| formula | symmetry | case | theory | remark | result |
|---|---|---|---|---|---|
| wurtzite GaN | P63mc | Al on Ga's site next to Li on Ga's site, charge 0, spin 1, about C1 symmetry, nucleus: Ga with 4 N at 1.92 to 1.94 Å, 1.94 Å from the atom with the most spin | PBEsol on HSE06 geometries | the isotropic part lacks core polarization | isotropic ⁶⁹Ga hyperfine coupling a -36.6 MHz; axial ⁶⁹Ga hyperfine coupling b (A∥ = a + 2b) 1.00 MHz |
| sapphire (Al2O3) | - | N(O)–Cl(O) complex, charge +1, spin 1/2, about C1 symmetry, nucleus: O with 4 Al at 1.86 to 2.00 Å, 2.64 Å from the atom with the most spin | DD-PBE0 on HSE06 geometries | - | isotropic ¹⁷O hyperfine coupling a -16.1 MHz; axial ¹⁷O hyperfine coupling b (A∥ = a + 2b) -6.41 MHz; quadrupole coupling eQVzz/h of ¹⁷O 2.30 MHz; net spin on the atom (in its Voronoi cell) 0.036 electrons |
| Ga7AlAs8 | F-43m | K on Al's site, an ordered alloy | r2SCAN | - | Bader charge of the K atom (defect charge 0) 0.72 e; Bader charge of the K atom (defect charge -2) 0.71 e |
| wurtzite AlN | P63mc | Zr(Al)–Ti(Al) complex, charge 0, spin 1, about Cs symmetry, nucleus: Al with 4 N at 1.88 to 1.91 Å, 3.02 Å from the atom with the most spin, mean of 2 alike | HSE06 | the ground state is unsure; the isotropic part lacks core polarization | principal ²⁷Al hyperfine value (smallest in size) 4.62 MHz; principal ²⁷Al hyperfine value (middle in size) 4.69 MHz; principal ²⁷Al hyperfine value (largest in size) 6.23 MHz |
| zero-bias junction of FE Hf0.5Zr0.5O2(001) (Pca2_1) with Ta-terminated TaN(111) on both sides | - | 8 cation planes thick, ordered alloy, rock-salt TaN strained to fit the film, abrupt single-domain model, polarization counted from cubic fluorite, with 1 O added for each outermost cation at its top interface, polarized away from the top interface, at the interface that the polarization points toward | r2SCAN+rVV10 | not checked against measurements | areal density of contacts from the film's Hf to the electrode's Ta 15.1 per nm²; shortest length of contacts from the film's Hf to the electrode's Ta 2.87 Å; mean length of contacts from the film's Hf to the electrode's Ta 3.36 Å |
| In-Ga-O in the amorphous phase (In:Ga at. ratio 1:1) | - | Ga atom (bonded to 4 O; 3.90 Å from the defect) at interstitial H (charge -1; as H on metal; nearest metals In at 1.8 Å, In at 2.1 Å, In at 3.1 Å, Ga at 3.3 Å and Ga at 3.3 Å) | r2SCAN | not checked against measurements; a learned potential made the glass; usually not the lowest form at this charge; includes a lasting rearrangement of the glass; without the cell's charged background, about 0.2 eV higher per unit of positive charge; with the core hole its sign may differ | initial-state Ga 1s binding-energy shift (relative to its element's mean in the defect-free film) -0.19 eV; initial-state Ga 1s binding-energy shift (relative to the same atom without the defect) -0.06 eV |
| bare anatase TiO2(101) | - | ordered monolayer of the carboxylic acid C7HF5O2 (R-COOH → RCOO* + H*, R = pentafluorophenyl, H* on a surface anion) | BEEF-vdW on rev-vdW-DF2 geometries | not checked against measurements; a small difference, which magnifies errors | reaction energy per added molecule (on going from 2.07 to 2.58 per nm², negative if favourable) -1.8 eV; reaction energy per added molecule (on going from 2.58 to 3.45 per nm², negative if favourable) -1.3 eV |
| unsupported (101) nanosheet comprising 4 cationic layers of orthorhombic Pca21-HfO2 | - | c as the polar axis, unpassivated | r2SCAN+rVV10 | not checked against measurements; includes the effect of the field from its faces' net charge; it may have no barrier to the lower form; only metastable | energy above the lowest structure found for this film 107 meV per cation |
| cubic Cu | Fm-3m | interstitial H paired with Ir substituting for Cu, periodic simulation cell of 108 sites | r2SCAN | not checked against measurements; only an order of magnitude, with no vibrational entropy | log10 of the equilibrium pairing constant (the pairs' concentration over the product of the lone atoms', all per host atom, in dilute solution at 100 °C) 2.7; log10 of the equilibrium pairing constant (the pairs' concentration over the product of the lone atoms', all per host atom, in dilute solution at 400 °C) 2.0 |
| CH3* + SiI3* formation from SiI3CH3* on the (210) plane of HfSi with a terminating Si layer (unit cell edges b < c < a) | - | - | rev-vdW-DF2 | this method missed its lab check; it probably has a faster way to split; only an estimate, as no saddle converged | energy of the transition state relative to the gas-phase reactant -1.64 eV |
| GaP (F-43m) at a substitutional C doping level of 7.7×10²⁰ cm⁻³ (P-site dopant fraction x = 3.12%) | - | periodically repeated neutral dopants, lattice constants fixed at the undoped r2SCAN values, no SOC | TASK on r2SCAN geometries | not checked against measurements | Fermi level below the valence band edge (undoped host with as many holes in rigid bands) 0.229 eV; density of states at the Fermi level (undoped host with as many holes in rigid bands) 5.2e+21 per eV per cm³ |
| 3C-SiC | F-43m | Mg(Si), 3C polytype, charge +1, spin 3/2, about Td symmetry, nucleus: C with 4 Si at 1.88 to 1.89 Å, 2.92 Å from the atom with the most spin, mean of 12 alike | PBEsol on HSE06 geometries | - | isotropic ¹³C hyperfine coupling a 2.34 MHz; axial ¹³C hyperfine coupling b (A∥ = a + 2b) 1.95 MHz; net spin on the atom (in its Voronoi cell) 0.054 electrons |
| aqueous-phase deprotonation [Au(C6H5N3)(H2O)3]³⁺ → [Au(C6H5N3)(OH)(H2O)2]²⁺ + H⁺ | - | ligand, in any protonation state: benzotriazole | PBE0-D3(BJ)/SMD//B3LYP-D4 with no outer waters and a literature proton hydration energy | the same calculation in ωB97M-V/SMD missed its lab check; the method's mean absolute error on like measurements is 4.1 log units | pKa at 25 °C -17.1 |
| rutile GeO2 | - | Nb(Ge), N↑ − N↓ equivalent to 0 μB at q = +1 and 1 μB at q = 0 | DD-r2SCAN + one-dimensional multiphonon theory with HSE06 coupling | other routes probably dominate; such values missed their lab check badly, and real capture can be far faster | direct multiphonon capture cross-section at 300 K (electron capture at charge +1) 1.3e-16 cm² |
| tetragonal W5Si3 | I4/mcm | O at a vacancy of W near W on Si's site, replacing one 8h Si atom | r2SCAN + defect scattering theory | not checked against measurements; spin-orbit coupling would change it | residual resistivity in the dilute limit (averaged over directions) 95.7 μΩ cm per at.%; residual resistivity in the dilute limit (along a) 92.9 μΩ cm per at.%; residual resistivity in the dilute limit (along c) 101 μΩ cm per at.% |
| N replacing O near the interface of an amorphous Al2O3 layer on amorphous InGaZnO4 | - | in the amorphous InGaZnO4, 6.6 Å away from interface 2 | HISS | one site in one model; a metastable level in HSE06; includes a wider rearrangement of the stack; its depth differs with its charge; the same calculation in HSE06 missed its lab check | transition level above valence band of amorphous InGaZnO4 (+1/0) 2.46 eV |
| the gas-phase dissociative electron attachment e⁻ + W(C2Me2)(CO)5 → W(CO)5⁻ + MeC≡CMe | - | C2Me2: 2-butyne | PBE0-D3(BJ)//ωB97X-D3(BJ) | not checked against measurements | thermochemical threshold energy at 0 K -0.88 eV |
| zinc-blende GaP | - | Se(P), charge +1, atom: P with 4 Ga at 2.34 to 2.37 Å, 3.9 Å from the defect | PBEsol ΔSCF on r2SCAN geometries | such values missed their lab check, which had only other elements; one k-point can split like atoms by about 0.3 eV | core-level P 2p binding-energy shift (relative to the perfect crystal) 0.32 eV |
| cubic diamond (C) | - | S(C), charge -1, spin 1/2, about C2v symmetry, nucleus: C with 4 C at 1.53 to 1.58 Å, 2.67 Å from the atom with the most spin, mean of 2 alike | r2SCAN on HSE06 geometries | probably depends on the cell's size; in a test radical the isotropic part was over 25% off the all-electron value | isotropic ¹³C hyperfine coupling a 70.7 MHz; axial ¹³C hyperfine coupling b (A∥ = a + 2b) 0.56 MHz |
| reaction Al(C2H5)3* → Al(C2H5)2* + C2H5* on Al/Ni-terminated NiAl(110) precovered with 3.0 (EtCp) per nm² | - | in-plane cell area 1.64 nm² | RPBE//rev-vdW-DF2 | it may split as it lands; the reactant is unbound in this method, so this means little | activation barrier from the adsorbed reactant 1.36 eV |
| cubic Ni | Fm-3m | P(i), ferromagnetic host, exposed to PH3 and H2 at 1 bar each, provided no compound precipitates | PBEsol on rescaled RPBE geometries | not checked against measurements | log10 of the solubility in P atoms per host atom (100 °C) -14.5; log10 of the solubility in P atoms per host atom (400 °C) -7.9; log10 of the solubility in P atoms per host atom (800 °C) -4.6 |
| Mo(PF3)6 on the (110) surface of molybdenum precovered with 6.8 NH species per nm² | - | in-plane cell area 1.75 nm² | optB88-vdW//rev-vdW-DF2 | the same calculation in rev-vdW-DF2 missed its lab check on clean surfaces | adsorption energy (negative if bound) -0.75 eV; change in adsorption energy from the clean surface (positive if weaker) -0.10 eV |
| cubic Y2O3 | Ia-3 | Co(Y), charge -2, spin 1, on the Y site with 6 O at a mean 2.28 Å, about C1 symmetry, nucleus: Y with 6 O at 2.21 to 2.36 Å, 3.26 Å from the atom with the most spin | r2SCAN on HSE06 geometries | hardly checked against measurements for such a metal; the isotropic part lacks core polarization | isotropic ⁸⁹Y hyperfine coupling a 1.94 MHz; axial ⁸⁹Y hyperfine coupling b (A∥ = a + 2b) 0.36 MHz |
| cubic Sc2O3 | Ia-3 | H(i)–v(O) complex, charge +1, C1 symmetry, local vibrational mode: the 2nd highest of 3 | r2SCAN | the H fills the vacancy | share of the mode's kinetic energy (on the defect's H) 0.95; angle of the motion from a ⟨111⟩ direction (for the defect's H) 12 degrees |